Relaxed structures from a DFT study of interstitial H near the interface of HfO2/SiO2 on Si0.75Ge0.25(001) strained to Si

They can include metastable forms and reference structures, such as a clean host or a free molecule. Learned potentials proposed many of the starting structures, and made any amorphous part.

A periodic cell (Ge22H5Hf33O130Si100, charge +1), relaxed in r2SCAN:
290
Lattice="10.8885 0 0 0 10.8885 0 1.0626 -0.3853 38.1647" pbc="T T T"
O 2.834 2.749 0.09
O 8.299 8.123 0.141
Si 4.039 3.847 0.225
Si 9.467 9.255 0.204
Si 1.582 1.734 0.321
Si 1.987 7.037 0.287
Si 4.058 9.372 0.276
Si 7.194 6.965 0.4
Si 7.493 1.786 0.48
Si 9.132 3.555 0.482
Ge 2.81 0.037 1.534
Si 0.232 8.113 1.493
Si 8.5 0.034 1.632
Si 5.665 2.752 1.604
Si 3.056 5.487 1.637
Ge 5.573 8.16 1.626
Ge 8.287 5.369 1.729
Ge 0.052 2.732 1.761
Si 4.279 1.351 2.928
Ge 1.543 4.189 2.99
Si 9.795 6.766 2.953
Si 1.505 9.495 2.959
Ge 7.004 9.594 2.962
Si 6.9 4.068 3.128
Si 4.32 6.785 3.105
Si 9.751 1.272 3.171
Ge 2.915 2.709 4.346
Ge 8.386 8.135 4.335
Si 5.594 0.017 4.365
Si 8.326 2.689 4.421
Si 0.184 5.482 4.426
Si 2.894 8.175 4.362
Si 5.632 5.446 4.506
Si 0.238 10.81 4.457
Si 6.953 1.343 5.745
Si 1.547 6.827 5.746
Si 1.573 1.328 5.783
Si 4.239 4.077 5.774
Si 9.716 4.069 5.769
Si 7.027 6.804 5.809
Si 4.269 9.521 5.759
Si 9.718 9.492 5.767
Ge 8.323 -0.029 7.129
Ge 5.589 2.69 7.139
Si 11.075 2.684 7.129
Ge 2.883 5.449 7.149
Si 5.641 8.162 7.15
Si 2.949 0.012 7.157
Si 8.39 5.445 7.16
Ge 11.048 8.12 7.16
Si 9.71 1.337 8.507
Si 1.522 4.043 8.511
Ge 6.978 4.093 8.531
Si 4.303 6.785 8.524
Ge 1.551 9.535 8.531
Si 4.272 1.341 8.582
Si 9.699 6.772 8.587
Si 6.976 9.505 8.559
Si 5.652 -0.009 9.941
Si 11.011 -0.027 9.891
Ge 8.329 2.659 9.937
Si 2.924 2.759 9.895
Si 5.608 5.438 9.938
Si 11.067 5.372 9.895
Ge 2.949 8.135 9.932
Si 8.334 8.159 9.937
Si 1.518 1.362 11.123
Si 1.57 6.687 11.24
Si 9.652 4.09 11.267
Si 6.953 6.807 11.279
Si 4.318 9.532 11.3
Si 9.695 9.508 11.337
Si 6.98 1.306 11.397
Si 4.295 4.069 11.353
Ge 2.869 0.06 12.536
Ge 11.06 2.673 12.53
Si 11.085 8.027 12.546
Ge 8.29 5.447 12.689
Si 2.968 5.485 12.704
Ge 5.656 8.175 12.746
Si 8.323 -0.069 12.804
Si 5.629 2.686 12.77
Si 1.651 9.347 13.777
Ge 1.536 4.057 13.918
Si 9.6 1.482 14.007
Si 9.72 6.825 14.039
Si 4.235 1.291 14.074
Si 6.9 4.119 14.168
Si 4.224 6.88 14.188
Ge 7.011 9.502 14.352
O 0.468 9.923 14.816
Si 10.888 5.226 15.235
Si 2.627 2.486 15.259
Si 3.278 8.751 15.335
Si 8.613 3.064 15.356
Si 5.043 10.407 15.407
Si 11.123 0.464 15.49
Si 5.817 5.772 15.474
Si 8.251 7.824 15.606
O 1.561 1.312 15.785
O 9.772 4.141 15.825
O 7.073 6.734 15.9
H 0.781 5.85 16.323
O 3.054 3.276 16.603
O 8.161 2.223 16.683
H 5.26 -0.058 16.82
O 2.386 8.78 16.766
O 5.085 5.45 16.892
O 8.924 8.105 17.087
H 11.27 10.508 17.109
Si 1.337 9.426 17.806
O 6.466 3.597 18.037
Si 7.845 2.76 18.189
Si 2.589 3.396 18.153
O 1.061 3.986 18.233
O 10.075 5.959 18.166
Si 5.305 4.692 18.299
Si 9.769 7.534 18.364
O 11.182 8.354 18.37
O 9.22 3.518 18.649
O 2.687 1.92 18.781
O 3.816 4.25 18.803
Si 10.506 4.525 18.828
O 2.077 10.269 18.943
O 7.43 1.553 19.15
O 5.944 5.611 19.462
Si 2.118 0.796 19.776
O 8.991 7.781 19.78
O 0.588 1.252 20.076
O 6.66 10.109 20.15
Si 7.527 0.58 20.433
O 10.738 4.765 20.391
O 9.13 0.295 20.571
Si 6.398 5.224 20.979
O 2.984 0.615 21.102
Si 10.383 1.049 21.234
O 7.842 4.557 21.223
Si 9.205 8.026 21.385
Hf 6.006 8.843 21.501
O 5.295 4.189 21.602
O 6.406 6.701 21.67
O 10.401 8.971 21.705
O 7.093 1.232 21.833
O 3.263 5.78 21.825
Hf 9.722 4.488 22.009
O 4.153 8.256 22.022
O 10.037 2.445 22.055
O 9.324 6.61 22.224
O 7.879 8.619 22.219
O 1.561 7.718 22.308
O 2.872 3.162 22.356
Si 3.902 4.393 22.369
O 11.006 0.291 22.52
Si 3.026 7.21 22.53
O 5.386 10.317 22.759
Hf 3.178 1.061 23.029
O 11.303 4.838 23.308
Hf 0.697 9.247 23.288
Hf 7.598 6.674 23.501
O 2.582 9.971 23.468
Hf 6.59 0.876 23.73
O 4.93 2.006 23.785
O 1.583 1.832 23.9
O 3.848 4.641 24.02
O 6.485 5.046 23.973
Hf 10.435 1.554 24.146
O 8.872 4.89 24.101
O 8.415 2.012 24.171
O 3.361 7.241 24.204
O 5.892 7.654 24.192
Hf 1.856 3.851 24.344
Hf 4.443 9.219 24.304
O 11.472 7.841 24.818
Hf 10.44 6.047 24.909
O 10.639 10.613 24.905
O 8.748 7.473 24.955
Hf 5.054 5.955 25.145
O 6.226 10.17 25.069
O 3.723 0.37 25.215
Hf 7.511 3.635 25.175
O 11.005 3.103 25.426
O 1.395 5.5 25.633
O 6.601 1.691 25.734
Hf 4.565 2.229 25.93
O 2.729 3.023 26.058
O 5.602 4.041 26.077
Hf 2.166 7.336 26.174
O 3.726 8.795 26.199
O 6.714 6.285 26.479
O 3.772 6.046 26.666
O 8.607 9.778 26.694
O 9.798 6.002 26.776
Hf 6.819 -0.242 26.941
O 1.46 0.788 27.005
Hf 8.306 7.599 26.956
O 1.285 9.129 27.032
Hf 10.523 10.43 26.959
O 8.007 3.77 27.066
Hf 3.02 10.487 27.077
O 9.927 1.465 27.186
Hf 0.941 2.726 27.323
O 4.707 0.874 27.52
O 6.503 8.81 27.724
Hf 6.516 4.92 28.049
O 1.954 6.914 28.233
O 9.977 7.95 28.19
O 7.28 1.132 28.367
O 10.396 3.921 28.367
Hf 8.882 2.502 28.542
O 2.251 3.792 28.477
O 4.917 3.638 28.568
Hf 3.377 5.477 28.648
O 8.025 6.18 28.708
Hf 9.956 5.858 28.922
O 5.228 6.375 29.007
O 2.769 9.732 29.03
O 10.623 10.341 29.036
Hf 0.836 8.517 29.144
Hf 5.609 1.879 29.372
O 0.926 1.871 29.501
O 7.301 3.475 29.563
Hf 5.768 8.317 29.553
O 5.419 10.476 29.82
O 3.736 1.507 30.053
O 11.076 6.936 30.277
O 9.283 1.889 30.435
Hf 2.36 2.966 30.359
O 2.92 5.106 30.535
O 7.382 8.187 30.53
Hf 10.902 0.493 30.748
Hf 3.618 10.361 30.681
O 9.534 4.674 30.894
O 4.4 8.462 31.045
O 0.913 9.363 31.05
O 5.849 2.511 31.397
Hf 7.929 3.245 31.556
O 1.948 0.858 31.755
O 1.052 3.692 31.802
Si 10.573 4.505 32.111
Si 7.706 8.398 32.099
O 3.495 3.374 32.231
O 7.069 4.929 32.226
Hf 11.159 7.868 32.304
O 9.877 0.091 32.432
O 2.387 7.211 32.417
O 9.167 7.839 32.369
O 7.456 9.949 32.455
Hf 2.51 5.183 32.61
Si 4.828 2.599 32.671
O 7.8 1.702 32.784
O 11.229 5.812 32.784
O 6.492 7.589 32.917
O 3.21 9.834 32.855
O 4.262 1.112 33.038
Si 8.401 0.241 33.07
Si 2.747 0.472 33.144
O 4.715 5.938 33.091
Hf 4.047 7.947 33.12
O 9.748 3.58 33.205
Si 6.364 5.934 33.241
O 5.433 3.317 34.007
O 11.192 8.714 34.098
O 1.917 0.772 34.459
O 2.429 5.173 34.572
O 8.252 0.049 34.693
O 7.172 5.827 34.656
Si 9.967 3.421 34.867
O 3.407 7.587 34.977
O 11.494 2.875 35.208
O 8.777 2.491 35.41
O 9.627 4.899 35.414
O 9.249 7.454 35.401
O 3.476 2.531 35.485
Si 5.103 2.785 35.528
Si 10.749 8.12 35.522
Si 1.943 1.953 35.578
Si 8.477 6.044 35.608
Si 2.428 6.422 35.593
Si 7.793 1.223 35.701
O 6.181 1.552 35.661
O 11.812 6.956 35.885
O 5.434 3.771 36.789
O 10.803 9.19 36.778
O 1.841 1.258 37.041
O 2.834 5.835 37.062
O 7.86 5.96 37.111
O 8.112 0.749 37.206
H 5.777 9.561 37.237
H 10.7 3.611 37.334
O 4.005 7.889 37.973

A periodic cell (Ge22H5Hf33O130Si100, net moment 1 μB), relaxed in r2SCAN:
290
Lattice="10.8885 0 0 0 10.8885 0 1.0626 -0.3853 38.1647" pbc="T T T"
O 2.83 2.774 0.08
O 8.297 8.144 0.126
Si 4.038 3.868 0.223
Si 9.465 9.276 0.199
Si 1.583 1.756 0.327
Si 1.985 7.062 0.294
Si 4.053 9.397 0.275
Si 7.193 6.987 0.398
Si 7.491 1.807 0.487
Si 9.129 3.578 0.483
Ge 2.813 0.063 1.539
Si 0.229 8.142 1.498
Si 8.502 0.056 1.634
Si 5.664 2.779 1.607
Si 3.058 5.512 1.638
Ge 5.572 8.186 1.621
Ge 8.289 5.396 1.731
Ge 0.053 2.761 1.761
Si 4.278 1.382 2.935
Ge 1.541 4.219 2.993
Si 9.792 6.796 2.96
Si 1.503 9.529 2.966
Ge 7 9.619 2.963
Si 6.901 4.098 3.131
Si 4.321 6.816 3.106
Si 9.751 1.301 3.171
Ge 8.381 8.165 4.342
Si 5.594 0.046 4.369
Ge 2.913 2.742 4.353
Si 8.329 2.72 4.423
Si 0.184 5.513 4.432
Si 2.894 8.207 4.364
Si 0.241 -0.038 4.465
Si 5.634 5.481 4.508
Si 6.956 1.375 5.746
Si 1.569 1.375 5.8
Si 4.239 4.115 5.777
Si 9.716 4.102 5.777
Si 7.024 6.835 5.822
Si 1.547 6.863 5.75
Si 9.716 9.529 5.764
Si 4.264 9.555 5.765
Ge 8.334 0.013 7.131
Ge 5.591 2.726 7.133
Si 2.942 0.048 7.163
Si 11.077 2.738 7.158
Ge 2.885 5.488 7.154
Si 8.389 5.473 7.171
Si 5.637 8.202 7.16
Ge 11.038 8.155 7.157
Si 9.711 1.378 8.525
Si 1.523 4.114 8.544
Ge 6.981 4.115 8.541
Si 4.297 6.825 8.538
Ge 1.526 9.581 8.53
Si 4.272 1.382 8.575
Si 9.702 6.806 8.593
Si 6.987 9.545 8.555
Si 5.67 0.044 9.921
Si 11.001 0.012 9.916
Si 2.928 2.8 9.893
Si 5.61 5.469 9.936
Si 11.072 5.455 9.944
Ge 2.916 8.173 9.927
Si 8.338 8.193 9.934
Ge 8.336 2.695 9.963
Si 1.518 1.418 11.126
Si 4.307 9.592 11.238
Si 9.677 4.13 11.286
Si 1.541 6.808 11.327
Si 6.959 6.843 11.276
Si 6.977 1.33 11.416
Si 4.293 4.113 11.354
Si 9.661 9.543 11.361
Ge 2.915 0.121 12.496
Ge 11.044 2.689 12.55
Si 2.966 5.535 12.696
Ge 8.307 5.494 12.693
Ge 5.571 8.188 12.658
Si 11.073 8.183 12.677
Si 8.306 -0.043 12.828
Si 5.641 2.731 12.769
Ge 1.563 4.08 13.897
Si 1.619 9.601 13.871
Si 9.76 1.338 14.05
Si 4.268 1.308 14.066
Si 9.718 6.863 14.077
Si 6.972 4.11 14.16
Si 4.221 6.911 14.183
Ge 7.315 9.91 14.876
Si 2.635 2.49 15.237
Si 10.914 5.235 15.229
Si 0.523 0.18 15.305
Si 8.71 2.991 15.323
Si 3.227 8.751 15.339
Si 5.84 5.773 15.442
Si 4.999 10.391 15.419
Si 8.269 7.85 15.671
O 1.549 1.377 15.753
O 9.815 4.125 15.798
O 7.038 6.801 15.849
H 7.951 0.038 15.859
H 0.786 5.853 16.337
O 3.088 3.28 16.582
O 8.179 2.253 16.677
O 11.17 10.237 16.709
H 5.047 -0.008 16.832
O 2.447 8.633 16.812
O 5.144 5.409 16.874
O 8.915 8.002 17.173
Si 1.266 9.359 17.681
Si 2.625 3.364 18.129
O 6.504 3.573 18.111
Si 7.883 2.727 18.191
O 1.099 3.95 18.246
O 10.085 5.881 18.207
Si 5.333 4.67 18.29
Si 9.817 7.463 18.407
O 11.229 8.25 18.411
O 9.264 3.443 18.694
O 2.724 1.892 18.763
O 3.847 4.222 18.793
Si 10.546 4.458 18.845
O 1.968 10.266 18.823
O 7.473 1.485 19.118
O 5.942 5.612 19.463
Si 2.084 0.746 19.687
O 9.023 7.705 19.828
O 0.585 1.275 20.054
O 6.689 10.058 20.144
Si 7.551 0.536 20.412
O 10.774 4.701 20.416
O 9.147 0.247 20.602
O 2.94 0.544 21.038
Si 6.398 5.191 20.966
Si 10.409 1.024 21.218
O 7.845 4.533 21.223
Si 9.208 7.976 21.417
Hf 6.013 8.789 21.475
O 5.298 4.152 21.592
O 6.398 6.654 21.688
O 7.089 1.201 21.803
O 3.259 5.743 21.826
O 10.372 8.947 21.768
Hf 9.723 4.449 22.001
O 4.163 8.215 22.049
O 10.038 2.402 22.068
O 7.865 8.561 22.235
O 2.867 3.124 22.32
Si 3.9 4.35 22.349
O 9.338 6.567 22.271
O 1.561 7.687 22.312
O 11.069 0.272 22.497
Si 3.024 7.171 22.533
O 5.406 10.263 22.737
Hf 3.157 1.02 22.946
O 11.298 4.798 23.314
Hf 0.708 9.223 23.294
Hf 7.586 6.623 23.511
O 2.6 9.941 23.454
Hf 6.59 0.837 23.693
O 4.912 1.941 23.741
O 1.603 1.803 23.897
O 3.849 4.582 24.008
O 6.476 4.99 23.984
Hf 10.446 1.527 24.119
O 8.866 4.847 24.121
O 8.418 1.967 24.169
O 3.354 7.19 24.209
O 5.886 7.6 24.216
Hf 1.855 3.816 24.337
Hf 4.449 9.179 24.29
O 11.472 7.814 24.824
Hf 10.436 6.02 24.897
O 10.644 10.588 24.894
O 8.739 7.441 24.958
Hf 5.043 5.904 25.148
O 6.229 10.135 25.051
O 3.724 0.323 25.221
Hf 7.509 3.59 25.178
O 11.007 3.057 25.42
O 1.386 5.465 25.631
O 6.587 1.656 25.706
Hf 4.547 2.182 25.879
O 2.724 2.997 26.062
O 5.593 3.995 26.095
Hf 2.163 7.302 26.173
O 3.721 8.758 26.192
O 6.707 6.254 26.485
O 3.765 6.007 26.671
O 8.609 9.755 26.686
O 9.797 5.979 26.773
Hf 6.825 -0.259 26.917
O 1.46 0.76 27.009
Hf 8.303 7.571 26.95
O 1.285 9.105 27.03
Hf 10.527 10.405 26.95
O 8.001 3.741 27.07
Hf 3.025 10.459 27.065
O 9.928 1.437 27.193
Hf 0.943 2.699 27.318
O 4.696 0.877 27.514
O 6.497 8.802 27.716
Hf 6.514 4.9 28.054
O 1.949 6.888 28.233
O 9.977 7.929 28.183
O 7.269 1.117 28.352
O 10.394 3.896 28.363
Hf 8.881 2.478 28.539
O 2.244 3.774 28.48
O 4.907 3.656 28.618
Hf 3.383 5.454 28.655
O 8.027 6.156 28.711
Hf 9.96 5.837 28.912
O 5.227 6.374 29.009
O 2.774 9.706 29.027
O 10.622 10.318 29.033
Hf 0.837 8.495 29.138
Hf 5.599 1.865 29.363
O 0.924 1.85 29.506
Hf 5.764 8.315 29.547
O 7.3 3.451 29.563
O 5.411 10.47 29.82
O 3.729 1.493 30.055
O 11.072 6.92 30.275
O 9.278 1.864 30.435
Hf 2.355 2.952 30.36
O 2.903 5.097 30.541
O 7.381 8.19 30.523
Hf 10.899 0.473 30.744
Hf 3.607 10.349 30.68
O 9.535 4.652 30.892
O 4.401 8.455 31.047
O 0.918 9.346 31.047
O 5.848 2.49 31.397
Hf 7.927 3.227 31.553
O 1.946 0.841 31.758
O 1.05 3.672 31.81
Si 10.571 4.488 32.111
Si 7.706 8.387 32.093
O 3.496 3.363 32.229
O 7.067 4.914 32.223
Hf 11.159 7.853 32.299
O 9.877 0.076 32.435
O 2.386 7.197 32.417
O 9.166 7.824 32.359
O 7.458 9.935 32.466
Hf 2.508 5.168 32.615
Si 4.828 2.586 32.67
O 7.801 1.688 32.785
O 11.228 5.797 32.781
O 6.493 7.574 32.906
O 3.209 9.822 32.859
O 4.259 1.102 33.043
Si 8.403 0.229 33.077
Si 2.745 0.461 33.147
O 4.716 5.927 33.092
Hf 4.048 7.935 33.116
O 9.744 3.572 33.207
Si 6.365 5.921 33.238
O 5.434 3.309 34.002
O 11.189 8.71 34.088
O 1.916 0.768 34.462
O 2.429 5.173 34.578
O 8.252 0.047 34.701
O 7.175 5.822 34.652
Si 9.965 3.42 34.87
O 3.408 7.587 34.973
O 11.494 2.873 35.204
O 8.774 2.491 35.409
O 9.626 4.9 35.411
O 9.248 7.455 35.392
O 3.475 2.531 35.478
Si 5.102 2.786 35.528
Si 10.747 8.125 35.517
Si 1.943 1.952 35.58
Si 8.477 6.046 35.608
Si 2.428 6.427 35.597
Si 7.791 1.224 35.707
O 6.179 1.551 35.661
O 11.809 6.96 35.877
O 5.435 3.781 36.78
O 10.804 9.2 36.767
O 1.843 1.264 37.043
O 2.832 5.853 37.068
O 7.861 5.972 37.109
O 8.11 0.761 37.213
H 5.766 9.585 37.232
H 10.691 3.628 37.33
O 3.998 7.915 37.967

A periodic cell (Ge22H5Hf33O130Si100, charge -1), relaxed in r2SCAN:
290
Lattice="10.8885 0 0 0 10.8885 0 1.0626 -0.3853 38.1647" pbc="T T T"
O 2.853 2.768 0.056
O 8.321 8.139 0.104
Si 4.057 3.866 0.221
Si 9.485 9.276 0.199
Si 1.605 1.753 0.324
Si 2.007 7.064 0.294
Si 4.079 9.392 0.279
Si 7.215 6.988 0.398
Si 7.51 1.807 0.487
Si 9.15 3.575 0.482
Ge 2.836 0.06 1.539
Si 0.252 8.143 1.498
Si 8.523 0.055 1.633
Si 5.684 2.778 1.607
Si 3.078 5.509 1.636
Ge 5.598 8.184 1.628
Ge 8.313 5.396 1.728
Ge 0.078 2.76 1.758
Si 4.302 1.379 2.939
Ge 1.566 4.213 2.997
Si 9.817 6.794 2.961
Si 1.529 9.526 2.97
Ge 7.03 9.616 2.969
Si 6.926 4.096 3.13
Si 4.345 6.808 3.109
Si 9.777 1.299 3.171
Ge 8.411 8.164 4.349
Si 5.623 0.044 4.372
Ge 2.939 2.738 4.36
Si 8.355 2.719 4.425
Si 0.21 5.511 4.434
Si 2.92 8.202 4.369
Si 0.267 -0.04 4.47
Si 5.66 5.473 4.514
Si 1.598 1.369 5.81
Si 6.985 1.372 5.751
Si 4.268 4.105 5.786
Si 9.743 4.1 5.782
Si 7.051 6.832 5.825
Si 1.573 6.857 5.756
Si 9.748 9.526 5.774
Si 4.295 9.551 5.769
Ge 8.368 0.015 7.137
Ge 5.614 2.709 7.149
Si 2.979 0.042 7.172
Si 0.216 2.735 7.165
Ge 2.914 5.482 7.159
Si 8.418 5.478 7.176
Si 5.666 8.197 7.167
Ge 11.073 8.152 7.17
Si 9.745 1.373 8.54
Ge 7.008 4.111 8.534
Si 4.32 6.821 8.546
Ge 1.572 9.572 8.543
Si 4.3 1.365 8.606
Si 1.556 4.106 8.55
Si 9.734 6.805 8.608
Si 7.018 9.546 8.557
Si 11.067 0.02 9.924
Si 2.934 2.776 9.915
Si 5.636 5.456 9.932
Si 8.372 8.209 9.942
Si 5.705 0.018 9.953
Ge 8.376 2.719 9.959
Si 11.105 5.443 9.951
Ge 2.959 8.175 9.955
Si 1.504 1.451 11.193
Si 9.778 4.072 11.301
Si 1.572 6.799 11.338
Si 6.986 6.834 11.251
Si 4.359 9.552 11.3
Si 7.03 1.339 11.407
Si 4.304 4.105 11.351
Si 9.719 9.563 11.362
Ge 2.948 0.121 12.511
Ge 8.384 5.5 12.61
Ge 10.844 2.463 12.684
Si 5.657 2.715 12.747
Si 2.952 5.485 12.721
Ge 5.63 8.11 12.737
Si 11.107 8.182 12.692
Si 8.332 -0.055 12.82
Ge 1.488 3.99 13.79
Si 1.645 9.604 13.895
Si 7.033 4.132 14.035
Si 4.285 1.325 14.098
Si 9.749 6.836 14.076
Si 4.223 6.834 14.224
Ge 6.982 9.432 14.287
Si 9.334 0.917 14.696
Si 2.6 2.509 15.207
Si 10.935 5.175 15.197
Si 0.536 0.146 15.367
Si 8.639 3.035 15.355
Si 5.894 5.676 15.442
Si 3.261 8.73 15.357
Si 5.055 10.376 15.384
Si 8.238 7.806 15.619
H 8.512 0.165 15.748
O 1.535 1.385 15.744
O 9.827 4.088 15.806
O 7.076 6.697 15.94
H 0.811 5.787 16.311
O 3.013 3.322 16.564
O 7.798 2.653 16.709
H 5.332 -0.111 16.795
O 11.288 10.21 16.791
O 5.284 5.138 16.866
O 2.529 8.573 16.863
O 8.918 8.076 17.114
Si 1.346 9.294 17.726
Si 2.547 3.374 18.103
O 1.015 3.932 18.246
O 9.997 5.893 18.163
Si 7.775 2.779 18.296
Si 5.258 4.642 18.384
Si 9.796 7.492 18.351
O 11.254 8.197 18.417
O 2.677 1.889 18.724
O 6.36 3.486 18.654
O 9.2 3.454 18.748
O 3.725 4.271 18.803
Si 10.475 4.486 18.819
O 2.039 10.195 18.893
O 7.588 1.36 19.026
O 5.808 5.729 19.477
Si 2.086 0.73 19.664
O 9.018 7.742 19.795
O 0.566 1.217 20.018
O 6.679 10.038 20.123
Si 7.555 0.508 20.38
O 10.733 4.771 20.388
O 9.132 0.203 20.673
Si 6.356 5.224 20.932
O 2.943 0.595 21.028
Si 10.408 1.011 21.204
O 7.815 4.582 21.197
Si 9.2 7.99 21.386
Hf 6 8.783 21.449
O 5.28 4.17 21.581
O 7.049 1.224 21.739
O 6.369 6.666 21.7
O 3.243 5.762 21.825
O 10.36 8.955 21.778
O 10.045 2.41 22.03
Hf 9.699 4.462 21.962
O 4.148 8.235 22.065
O 9.327 6.581 22.249
O 7.853 8.566 22.21
O 2.842 3.151 22.322
Si 3.886 4.369 22.34
O 1.548 7.699 22.317
O 11.094 0.29 22.49
Si 3.011 7.186 22.534
O 5.41 10.267 22.713
Hf 3.138 1.038 22.93
O 11.277 4.803 23.296
Hf 0.7 9.241 23.288
O 2.595 9.959 23.447
Hf 7.579 6.629 23.487
Hf 6.581 0.859 23.639
O 4.899 1.953 23.715
O 1.595 1.823 23.899
O 3.844 4.596 24.003
O 6.465 4.999 23.98
Hf 10.44 1.549 24.093
O 8.409 1.988 24.128
O 8.853 4.865 24.104
O 3.344 7.201 24.209
O 5.881 7.61 24.217
Hf 1.844 3.836 24.319
Hf 4.451 9.193 24.268
O 11.46 7.835 24.823
Hf 10.428 6.036 24.873
O 8.729 7.455 24.94
O 10.631 10.614 24.882
O 6.23 10.159 25.022
Hf 5.038 5.92 25.141
O 3.722 0.339 25.213
Hf 7.503 3.603 25.163
O 10.995 3.072 25.41
O 1.377 5.484 25.61
O 6.583 1.676 25.672
Hf 4.542 2.197 25.854
O 2.719 3.014 26.049
O 5.589 4.008 26.095
Hf 2.158 7.319 26.16
O 3.718 8.775 26.178
O 6.701 6.271 26.481
O 3.757 6.021 26.663
O 8.609 9.768 26.669
O 9.79 5.995 26.753
Hf 6.828 -0.238 26.884
Hf 8.301 7.584 26.93
Hf 10.528 10.421 26.935
O 1.46 0.775 26.999
O 1.286 9.123 27.02
O 7.998 3.755 27.056
Hf 3.028 10.476 27.052
O 9.927 1.451 27.186
Hf 0.943 2.715 27.301
O 4.696 0.902 27.498
O 6.49 8.831 27.698
Hf 6.512 4.915 28.045
O 1.946 6.904 28.221
O 9.977 7.944 28.167
O 7.266 1.137 28.327
O 10.393 3.912 28.348
Hf 8.88 2.495 28.525
O 2.24 3.793 28.467
O 4.904 3.681 28.622
Hf 3.384 5.472 28.646
O 8.029 6.169 28.7
Hf 9.961 5.854 28.895
O 5.227 6.397 28.997
O 2.777 9.721 29.017
O 10.622 10.333 29.021
Hf 0.836 8.511 29.126
Hf 5.599 1.88 29.349
O 0.925 1.867 29.496
Hf 5.765 8.338 29.53
O 7.301 3.465 29.552
O 5.413 10.494 29.813
O 3.728 1.508 30.039
Hf 2.358 2.97 30.346
O 11.07 6.935 30.26
O 9.278 1.876 30.419
O 2.901 5.114 30.53
O 7.382 8.209 30.507
Hf 10.901 0.488 30.731
Hf 3.609 10.366 30.67
O 9.54 4.661 30.881
O 4.407 8.474 31.035
O 0.919 9.359 31.035
O 5.852 2.501 31.384
Hf 7.93 3.239 31.542
O 1.948 0.852 31.746
O 1.055 3.682 31.801
Si 10.576 4.498 32.102
Si 7.711 8.401 32.078
O 3.504 3.378 32.215
O 7.072 4.926 32.212
O 9.171 7.838 32.34
Hf 11.164 7.866 32.291
O 9.882 0.09 32.422
O 2.392 7.209 32.405
O 7.464 9.948 32.454
Hf 2.512 5.179 32.609
Si 4.833 2.597 32.66
O 7.806 1.699 32.771
O 11.234 5.809 32.767
O 3.21 9.833 32.847
O 6.5 7.587 32.892
O 4.261 1.111 33.022
Si 8.409 0.241 33.068
Si 2.747 0.472 33.137
O 4.724 5.94 33.081
Hf 4.052 7.947 33.107
O 9.751 3.581 33.198
Si 6.374 5.934 33.23
O 5.441 3.315 33.992
O 11.192 8.721 34.078
O 1.921 0.777 34.452
O 2.442 5.186 34.567
O 7.184 5.835 34.641
O 8.261 0.057 34.69
Si 9.975 3.429 34.864
O 3.415 7.598 34.96
O 11.505 2.881 35.19
O 8.782 2.499 35.394
O 9.634 4.91 35.398
O 9.257 7.464 35.376
O 3.485 2.539 35.459
Si 5.113 2.793 35.523
Si 10.755 8.134 35.512
O 6.19 1.556 35.646
Si 1.954 1.959 35.577
Si 8.486 6.056 35.605
Si 2.438 6.436 35.593
Si 7.802 1.231 35.705
O 11.817 6.965 35.855
O 5.45 3.786 36.771
O 10.82 9.204 36.759
O 1.861 1.268 37.034
O 2.844 5.863 37.059
O 7.873 5.98 37.102
O 8.127 0.768 37.204
H 5.793 9.578 37.234
H 10.701 3.618 37.321
O 4.028 7.909 37.958
